DFT results

Within r2SCAN+SOC, rhombohedral InAu3Sn3 [R-3, no. 148] (remark: doubtful: it includes the strain energy of another functional's geometry) is found to have an E_form of -0.1 eV per atom.